With r2SCAN+rVV10, we obtain for a shorted FeCAP made of (001)-oriented Pca21 ZrO$_{2}$ and (100)-oriented, oxygen-terminated IrO$_{2}$ electrodes (8 cation planes thick, rutile IrO2 strained to fit the film, single domain, polarization counted from cubic fluorite, polarized from bottom to top, with one O moved from the film's outermost layer into the electrode at the bottom interface, one per 80 Å², neutral cell, planes counted from the interface that the polarization points away from) (remark: not checked against measurements; an electrode reconstructed; the film didn't stay uniform, so its phase and any polarization are only the starting ones) a density of states at the Fermi level in cation plane 7 of 0.0019 per eV per cation and a density of states at the Fermi level in cation plane 8 of 0.035 per eV per cation.
Calculations on a shorted capacitor of polar (Pca21) ZrO2 (001) between Mo(110) electrodes (8 cation planes thick, bcc Mo strained to fit the film, abrupt single-domain model, polarization counted from cubic fluorite, with 1/2 H added for each outermost cation at its top interface, polarized away from the top interface, planes counted from the interface that the polarization points away from) with r2SCAN+rVV10 (remark: not checked against measurements) yield a density of states at the Fermi level in cation plane 7 of 0.0075 per eV per cation and a density of states at the Fermi level in cation plane 8 of 0.15 per eV per cation.
With r2SCAN+rVV10, we obtain for a wurtzite Ga$_{0.67}$Sc$_{0.33}$N(0001) film sandwiched between N-terminated HfN(111) electrodes under short-circuit conditions (single-domain ordered alloy film of 8 cation planes, less abundant cation in zigzag chains, atomically sharp contacts to rock-salt HfN strained to the film, first plane at the interface P points away from) (remark: not checked against measurements; an electrode reconstructed) a density of states at the Fermi level in cation plane 7 of 0.00080 per eV per cation and a density of states at the Fermi level in cation plane 8 of 0.0040 per eV per cation.
Calculations on the Mo(110)/wz-Al$_{0.67}$Sc$_{0.33}$N(0001)/Mo(110) heterostructure under short-circuit conditions (8 cation planes thick, ordered alloy with zigzag chains of the rarer cation, bcc Mo strained to fit the film, single domain, with Y in place of all the outermost cations at its top interface, polarized toward the top interface, planes counted from the interface that the polarization points away from) with r2SCAN+rVV10 (remark: not checked against measurements; an interface reacted) yield a density of states at the Fermi level in cation plane 7 of 0.012 per eV per cation and a density of states at the Fermi level in cation plane 8 of 0.23 per eV per cation.
Calculations on a tetragonal P4mm KNbO$_{3}$(001) ferroelectric capacitor with Ir(001) electrodes under short-circuit boundary conditions (N = 16 cation planes, terminations NbO$_{2}$ (bottom) and KO (top), Ir electrodes, fcc, in-plane lattice set by the film, sharp interfaces, single domain, P toward the top interface, planes indexed from the interface that P points away from) with r2SCAN+rVV10 (remark: not checked against measurements) yield a density of states at the Fermi level in cation plane 7 of 5e-05 per eV per cation, a density of states at the Fermi level in cation plane 8 of 6.6e-07 per eV per cation, a density of states at the Fermi level in cation plane 9 of 4.9e-05 per eV per cation, a density of states at the Fermi level in cation plane 10 of 1.6e-06 per eV per cation, a density of states at the Fermi level in cation plane 11 of 0.00042 per eV per cation and a density of states at the Fermi level in cation plane 12 of 1.4e-05 per eV per cation.